DFT results

AlCoNbRu (space group F-43m) by PET-OMat-S (machine-learned potential) → K_0 199 GPa
ScRhPtSn (space group I-4m2), +1.5% biaxial strain in the (110) plane by PET-OMAD-S (machine-learned potential) → energy relative to the unstrained structure 6.474 meV/atom, avg. in-plane stress (+ = tension) 4.149 GPa
ordered HfSb₀.₅As₀.₂₅P₀.₂₅ (space group P-3m1) by OFR2 → near-Fermi-level density of states (DOS, window half-width ≈ 0.2 eV) 0.226 states/eV per atom
FeRh₂Se₄ (space group P-1) by DFT (r2SCAN) → highest spin magnetic moment among all atomic sites 3.295 μB
Cl₆RbV (space group C2/m) by rSCAN (remark: doubtful) → direction-averaged hole mass m_h (harmonic mean) 3.200 m₀
Hf₃Pt₅ (space group Pbam) by BLYP → formation enthalpy -1.12 eV per atom
C6H4ClNO (space group P21), +1% biaxial strain in the (100) plane by mTASK (remark: doubtful) → m_e* 5.05 m₀
Cl₂GeSeSr₄ (space group P2/m) by DFT (r2SCAN) → theoretical density 3.749 g/cm3, average distance from each atom to its closest neighbor 3.086 Å, cell parameter a 7.581 Å, cell parameter along the b axis 4.552 Å, unit-cell parameter c 7.834 Å, cell angle beta (conventional cell) 110.2 °
MoPt3Si2 (space group P4/mmm) by r2SCAN+rVV10 → formation enthalpy -0.19 eV per atom
InGa7Se7S (space group P3m1), at 6 GPa by HSE06@PBE → computed E_gap 1.36 eV
CePt (space group Cmcm), ε_[100] = +3.6%, uniaxial by PET-OMat-S (machine-learned potential) → energy relative to the unstrained structure 4.696 meV/atom, axial stress under uniaxial loading (tensile positive) 1.703 GPa
H₆RhSr (space group R-3m) by SevenNet-0 (machine-learned potential) → elastic tensor component C11 53.11 GPa, elastic tensor component C12 33.15 GPa, elastic tensor component C13 33.84 GPa, elastic tensor component C33 95.40 GPa, elastic tensor component C44 5.07 GPa